{"compound": "layered hexagonal (held flat) GaN with Zn on 25% of the cation sites and Ge on 25% of the cation sites", "system": "stress-free, one quasi-random Ga24Zn12Ge12N48 cell", "method": "LDA", "remark": "not checked against measurements", "relative energy (wurtzite phase = 0) [meV per formula unit]": 445.3}
{"compound": "O vacancy near the interface of amorphous Al2O3 on single-layer WSe2", "system": "site in the amorphous Al2O3 film, 1.7 Å off interface 1, CN = 3 (Al)", "method": "HSE06+D3(BJ)", "remark": "one site in one model; shallow levels aren't counted; a lower structure may be missing", "equilibrium charge state at E_F = E_VBM of monolayer WSe2 [e]": 2, "charge state with the lowest formation energy for E_F at the CBM of ML WSe2 [e]": 0.00}
{"compound": "HCHO adsorbed on CO-precovered Ir(111) with 7.8 CO per nm²", "system": "in-plane cell area 1.03 nm²", "method": "RPBE//rev-vdW-DF2", "remark": "the same calculation in rev-vdW-DF2 missed its lab check on clean surfaces; the layer rearranges into a higher form than its reference, and a lower one may exist", "adsorption energy E_ads (negative = bound) [eV]": 0.43}
{"compound": "ruthenium(0001) carrying a quarter monolayer of oxygen in hcp hollows, (2×2)", "system": "band of the Mo-Cl stretch of Cl bonded to Mo and Ru (one mode per cell) at the reacting site after the step MoO2Cl2 → MoO2Cl* + Cl*, in-plane cell area of 1.0 nm²", "method": "PBEsol", "remark": "such values missed their lab check in r2SCAN+rVV10; the product may have lower forms", "harmonic wavenumber [cm⁻¹]": 320}
{"compound": "bare Mo(110) surface", "system": "intact adsorbed TiBr4, coverage 0.89 × 10¹⁴ cm⁻²", "method": "r2SCAN on r2SCAN+rVV10 geometries", "remark": "partly dissociated, with a bond stretched by over 18%; at best metastable, as a reacted form is lower", "work function after adsorption [eV]": 4.07}
{"compound": "HfO2/nitrided SiO2 bilayer on a (001)-oriented silicon substrate", "system": "Hf atom (bonded to 3 O at 1.90 to 2.29 Å and 2 N at 2.05 to 2.22 Å; 0.5 Å into the amorphous SiO2 from the SiO2/HfO2 interface nearest the channel's lower face) in a stack", "method": "r2SCAN ΔSCF on HSE06 geometries", "remark": "atoms' shifts narrowly missed their lab check; one small model of the interface; a final state kept from drawing electrons into an empty level; the frozen core made Hf's shifts 21% too large in test molecules; includes this model's interface dipole", "Hf 4f chemical shift from the average binding energy in the bulk-like region of the amorphous HfO2 [eV]": -0.52}
{"compound": "O vacancy near the interface of Hf0.5Zr0.5O2/SiO2 on the Si(001) substrate", "system": "3.6 Å into the amorphous Hf0.5Zr0.5O2 from interface 2, the first interface of SiO2 with Hf0.5Zr0.5O2, at a site bonded to 1 Hf + 3 Zr", "method": "TASK", "remark": "one site in one model; one charge is only metastable; the glass itself may hold the carrier; the defect moves or rebonds away from this site; a nearby site is lower; a lower state of another sort isn't counted; not converged with the cell's size; a lower structure may be missing; the same calculation in HSE06 missed its lab check", "Fermi energy relative to the Si VBM at which charge states +2 and +1 are equally stable [eV]": 1.12}
{"compound": "In-Ga-Zn oxide (amorphous, 2:1:3 metal atomic ratio)", "system": "O atom (bonded to 1 In, 1 Ga and 1 Zn; 3.03 Å from the defect) at an O vacancy (charge +2; the missing O was bonded to 2 Ga and 2 Zn; nearest metals Ga at 1.9 Å, Zn at 2.4 Å, Ga at 2.4 Å, Zn at 2.5 Å and Zn at 3.6 Å)", "method": "r²SCAN", "remark": "such values missed their lab check; a learned potential made the glass; includes a lasting rearrangement of the glass", "¹⁷O quadrupole coupling constant (C_Q) [MHz]": 5.44, "electric field gradient asymmetry parameter": 0.55}
{"compound": "bare α-Al2O3(1-102)", "system": "surface Al atom (bonded to 5 O, and to S of the adsorbate; level with the adsorbate-free surface's top heavy atom) beside reacted H2S (split into SH (on Al) and H (on O)), coverage 0.82 per nm²", "method": "r2SCAN+rVV10", "remark": "other products may be lower", "shortest Al–O bond length [angstrom]": 1.78, "max. Al-O bond distance [angstrom]": 2.22, "length of the Al-S bond to the adsorbed species [angstrom]": 2.31}
{"compound": "ZnTe (space group F-43m) doped with 2.8×10²⁰ cm⁻³ I occupying 1.56% of the Te sublattice", "system": "ordered doping with neutral centers, lattice parameters constrained to undoped r2SCAN+rVV10 values, excluding spin-orbit coupling", "method": "r²SCAN", "remark": "the same calculation in HSE06 missed its lab check", "computed Δ(E_C − E_V) of the pristine host with the same density n of jellium-compensated electrons [eV]": -0.004}
{"compound": "single H atom bound to the Co/Si-terminated CoSi(100) slab already bearing 5.1 I adatoms per nm²", "system": "in-plane cell area 1.17 nm²", "method": "r2SCAN+rVV10//rev-vdW-DF2", "remark": "the same calculation in rev-vdW-DF2 missed its lab check on clean surfaces; the search may have missed a lower arrangement of the layer; the slab's lower magnetic state isn't used", "formation energy w.r.t. H2 gas [eV]": -0.28, "change in adsorption energy relative to the clean surface (positive = weaker binding) [eV]": 0.01}
{"compound": "In-Ga-Zn oxide (amorphous, 3:2:1 metal atomic ratio)", "system": "O atom (bonded to 2 In, 1 Ga and 1 Zn at 1.86 to 2.27 Å), melt-quench model no. 8, without defects", "method": "r2SCAN with semicore states", "remark": "such values missed their lab check; a learned potential made the glass; the sign means little, as η is near 1", "¹⁷O quadrupole coupling constant (C_Q) [MHz]": 2.12}
{"compound": "wurtzite GaN", "system": "N-H pair (N_i–H_i), total spin moment of 1 μB in the +1 charge state and 0 μB in the 0 charge state", "method": "HISS", "remark": "this method missed its lab check", "trap level E_t − E_v (+1/0) [eV]": 2.11, "trap depth E_c − E_t (+1/0) [eV]": 1.95}
{"compound": "Si0.5Ge0.5(100)-p(2×2) (clean, asymmetric-dimer model)", "system": "Br atom (bonded to Si of the surface) of reacted HBr (split into Br (on Si) and H (on Ge)), coverage 0.82 × 10¹⁴ cm⁻²", "method": "r2SCAN+rVV10", "remark": "one random arrangement of the alloy; other products may be lower", "bromine–silicon bond distance to the surface [angstrom]": 2.25, "Δz above the uppermost heavy atom of the adsorbate-free surface [angstrom]": 1.6}
{"compound": "HfZrO4", "space_group": "Pc", "system": "Ti on Hf's site, net spin 1 μB at charge -1 and 2 μB at charge -2", "method": "HSE06", "trap level E_t − E_v (-1/-2) [eV]": 5.09, "trap depth E_c − E_t (-1/-2) [eV]": 0.52}
{"compound": "N on O's site near the interface of amorphous Al2O3 on amorphous InGa3Zn2O8", "system": "0.2 Å into the amorphous InGa3Zn2O8 from interface 1", "method": "TASK", "remark": "one site in one model; one charge is only metastable; the glass itself may hold the carrier; a nearby site is lower; a lower state of another sort isn't counted; includes a wider rearrangement of the stack; an unsure charge correction; the same calculation in HSE06 missed its lab check", "trap energy E_T − E_V for the +5/+4 transition, with respect to the a-InGa3Zn2O8 valence band [eV]": -0.41}